DFT results

Formula & Symmetry & System & Functional & Remark & Result \\
\hline
ZrGeO$_{4}$ & P-4m2 & - & PET-OMat-S (machine-learned potential) & - & lowest optical phonon at the zone centre (negative if imaginary) -36.65 cm⁻¹ \\
Pd6SiSb & P4/mmm & - & MACE-MPA-0 (machine-learned potential) & - & lowest optical phonon at the zone centre (negative if imaginary) -64.11 cm⁻¹ \\
BeNaAs & P6$_{3}$/mmc & +2% biaxial strain in the (10-10) plane, other dimensions held & PBEsol & - & lowest optical phonon at the zone centre (negative if imaginary) 60.35 cm⁻¹ \\
ScYCS & P6$_{3}$mc & - & HSE06 & - & lowest optical phonon at the zone centre (negative if imaginary) 81.39 cm⁻¹ \\
In$_{2}$Cu$_{2}$AuNi$_{3}$ & Amm2 & - & MACE-MPA-0 (machine-learned potential) & - & lowest optical phonon at the zone centre (negative if imaginary) 59.08 cm⁻¹ \\
CrRb$_{3}$H$_{6}$ & Fm-3m & - & PBEsol & - & lowest optical phonon at the zone centre (negative if imaginary) 70.07 cm⁻¹ \\
C$_{36}$H$_{30}$N$_{4}$ & P-1 & at 2 GPa & rVV10 & - & lowest optical phonon at the zone centre (negative if imaginary) 63.36 cm⁻¹ \\
ScK$_{2}$H$_{5}$ & P4/mmm & - & PBEsol & - & lowest optical phonon at the zone centre (negative if imaginary) -185.7 cm⁻¹ \\
AlTl$_{2}$MgCa & I-4m2 & - & optB88-vdW & - & lowest optical phonon at the zone centre (negative if imaginary) 27.09 cm⁻¹ \\
Al$_{3}$Cu$_{2}$CoTiScLi & Pm & - & PET-OMat-S (machine-learned potential) & - & lowest optical phonon at the zone centre (negative if imaginary) 124.4 cm⁻¹ \\
Ni$_{3}$Fe$_{5}$ & I4/mmm & - & PBEsol & - & lowest optical phonon at the zone centre (negative if imaginary) -79.94 cm⁻¹ \\
CoW$_{5}$Ti$_{6}$ & Immm & - & SevenNet-l3i5 (machine-learned potential) & - & lowest optical phonon at the zone centre (negative if imaginary) 75.00 cm⁻¹ \\
Ga$_{2}$Zr$_{4}$S & C2/m & - & PET-OMat-S (machine-learned potential) & - & lowest optical phonon at the zone centre (negative if imaginary) 104.9 cm⁻¹ \\
CdZrMg & P4/nmm & - & PET-MAD-S 1.6 (machine-learned potential) & doubtful: it relaxed to a cell whose proportions differ from the given one's by over 8% & lowest optical phonon at the zone centre (negative if imaginary) 69.51 cm⁻¹ \\
LaCaN & P4/nmm & - & SevenNet-0 (machine-learned potential) & doubtful: it relaxed to a cell whose proportions differ from the given one's by over 8% & lowest optical phonon at the zone centre (negative if imaginary) 46.68 cm⁻¹ \\
HgAsP & P3m1 & - & vdW-DF3-opt1 & - & lowest optical phonon at the zone centre (negative if imaginary) 16.04 cm⁻¹ \\
Ni$_{2}$PdPtFe$_{6}$ & P4mm & - & MACE-MPA-0 (machine-learned potential) & - & lowest optical phonon at the zone centre (negative if imaginary) 53.39 cm⁻¹ \\
ZnCr$_{2}$N & P6$_{3}$/mmc & - & PET-OMat-S (machine-learned potential) & doubtful: it relaxed to a cell whose proportions differ from the given one's by over 8% & lowest optical phonon at the zone centre (negative if imaginary) 78.99 cm⁻¹ \\
Sn$_{2}$Cu$_{2}$Sr$_{3}$ & Immm & - & PET-MAD-S 1.6 (machine-learned potential) & - & lowest optical phonon at the zone centre (negative if imaginary) 46.09 cm⁻¹ \\
AuYO$_{2}$ & P6$_{3}$/mmc & - & PBEsol & - & lowest optical phonon at the zone centre (negative if imaginary) 23.70 cm⁻¹; mean electronic relative permittivity 5.694; long-wavelength refractive index (mean over directions) 2.386; birefringence (extraordinary less ordinary index) -0.136 \\
C$_{6}$H$_{10}$BrNPbS$_{2}$ & P-1 & - & rVV10 & - & lowest optical phonon at the zone centre (negative if imaginary) 27.68 cm⁻¹ \\
HgMg$_{4}$S$_{4}$Te & Cm & - & MACE-MPA-0 (machine-learned potential) & - & lowest optical phonon at the zone centre (negative if imaginary) 31.01 cm⁻¹ \\
CdHg$_{2}$O$_{3}$ & Cmc2$_{1}$ & - & r²SCAN & - & lowest optical phonon at the zone centre (negative if imaginary) 31.43 cm⁻¹ \\
TaNb2Co2Al7 & Cm & - & SevenNet-0 (machine-learned potential) & - & lowest optical phonon at the zone centre (negative if imaginary) 69.91 cm⁻¹ \\
Pt7Ag & Fm-3m & - & PET-OMat-S (machine-learned potential) & - & lowest optical phonon at the zone centre (negative if imaginary) 80.36 cm⁻¹ \\
AlPt$_{7}$ & Fm-3m & - & EAM (force field) & - & lowest optical phonon at the zone centre (negative if imaginary) 66.83 cm⁻¹ \\
AuNiAl2 & P3m1 & - & PET-OMat-S (machine-learned potential) & - & lowest optical phonon at the zone centre (negative if imaginary) 77.83 cm⁻¹ \\
Ni2FeCo & I-4m2 & - & MEAM (force field) & - & lowest optical phonon at the zone centre (negative if imaginary) 213.5 cm⁻¹ \\
Al$_{2}$AuSrGe & I4mm & - & PET-OMAD-S (machine-learned potential) & - & lowest optical phonon at the zone centre (negative if imaginary) 79.14 cm⁻¹ \\
WV$_{2}$HfO$_{10}$ & P4 & - & PET-MAD-S 1.6 (machine-learned potential) & - & lowest optical phonon at the zone centre (negative if imaginary) 65.83 cm⁻¹ \\
Ca2NbO4 & I4/mmm & - & HSE06 & - & lowest optical phonon at the zone centre (negative if imaginary) -46.87 cm⁻¹ \\
NbAl$_{3}$O$_{7}$ & Pnma & - & MACE-MPA-0+D3(BJ) (machine-learned potential) & - & lowest optical phonon at the zone centre (negative if imaginary) -47.14 cm⁻¹ \\